Calculated properties

With DFT (r2SCAN), we obtain for the (111) surface of Tm3InN (space group Pm-3m) an electron work function of 4.05 eV.